{"formula": "gas-phase dissociative electron attachment e⁻ + Me2C=CH2 → CH3C(CH2)2⁻ + H", "case": "parent molecule: isobutene", "xc": "B2GP-PLYP-D3(BJ)//ωB97X-D3(BJ)", "remark": "not checked against measurements", "0 K thermochemical limit for the reaction [eV]": 3.23}
{"formula": "the gas-phase dissociative ionization e⁻ + SiMe2Et → SiMeEt⁺ + CH3 + 2 e⁻", "xc": "PBE0-D3(BJ)//ωB97X-D3(BJ)", "remark": "not checked against measurements", "0 K thermochemical limit for the reaction [eV]": 10.27}
{"formula": "the gas-phase dissociative ionization e⁻ + Ru(NH2)2 → Ru(NH2) + NH2⁺ + 2 e⁻", "xc": "CCSD(T)//ωB97X-D3(BJ)", "remark": "not checked against measurements; a ground state's spin is unsure", "0 K thermochemical limit for the reaction [eV]": 14.35}
{"formula": "gas-phase dissociative ionization e⁻ + Ta(NtBu)(NMe2)2 → Ta(NtBu)(NMe2)⁺ + NMe2 + 2 e⁻", "xc": "B2GP-PLYP-D3(BJ)//ωB97X-D3(BJ)", "remark": "not checked against measurements", "0 K thermochemical limit for the reaction [eV]": 9.89}
{"formula": "gas-phase dissociative electron attachment e⁻ + Mo(O)MeCl → Mo(O)Me + Cl⁻", "xc": "ωB97M-V//ωB97X-D3(BJ)", "remark": "not checked against measurements", "0 K thermochemical limit for the reaction [eV]": 1.08}
{"formula": "the gas-phase dissociative electron attachment e⁻ + CdMe2 → CdMe + CH3⁻", "xc": "B2GP-PLYP-D3(BJ)//ωB97X-D3(BJ)", "remark": "not checked against measurements", "0 K thermochemical limit for the reaction [eV]": 2.65}
{"formula": "gas-phase dissociative electron attachment e⁻ + GeHMeCl2 → GeMeCl2 + H⁻", "xc": "ωB97M-V//ωB97X-D3(BJ)", "remark": "not checked against measurements", "0 K thermochemical limit for the reaction [eV]": 2.62}
{"formula": "dissociative electron attachment to gas-phase TiCl3(NC4H8) producing TiCl3⁻ and NC4H8", "case": "ligand: pyrrolidino", "xc": "B2GP-PLYP-D3(BJ)//ωB97X-D3(BJ)", "remark": "not checked against measurements", "0 K thermochemical limit for the reaction [eV]": 1.43}
{"formula": "dissociative electron attachment to gas-phase CoS2 yielding CoS⁻ + S", "xc": "PBE0-D3(BJ)//ωB97X-D3(BJ)", "remark": "not checked against measurements; a ground state's spin is unsure", "0 K thermochemical limit for the reaction [eV]": 1.04}
{"formula": "gas-phase dissociative ionization e⁻ + HfCp2H2 → HfCpH2⁺ + Cp + 2 e⁻", "xc": "PBE0-D3(BJ)//ωB97X-D3(BJ)", "remark": "not checked against measurements", "0 K thermochemical limit for the reaction [eV]": 11.11}
{"formula": "the gas-phase dissociative electron attachment e⁻ + ReOCl3 → ReOCl2 + Cl⁻", "xc": "r²SCAN-D4//ωB97X-D3(BJ)", "remark": "not checked against measurements", "0 K thermochemical limit for the reaction [eV]": -0.24}
{"formula": "gas-phase ion-pair formation e⁻ + InH(NEt2) → In(NEt2)⁺ + H⁻ + e⁻", "xc": "ωB97M-V//ωB97X-D3(BJ)", "remark": "not checked against measurements", "0 K thermochemical limit for the reaction [eV]": 7.04}